Computed values

1. BiSb₃S₆, two-dimensional crystal, uniaxial strain of +1% in the sheet plane, transverse to the shortest primitive vector: LDA (remark: doubtful) electron affinity 3.89 eV
2. HfSSe, two-dimensional crystal: r²SCAN (remark: doubtful) electron affinity 4.89 eV
3. SnPtS₂Se₂, two-dimensional crystal: r²SCAN (remark: doubtful) electron affinity 4.62 eV
4. Tl2S, sheet: HSE06@PBE electron affinity 3.11 eV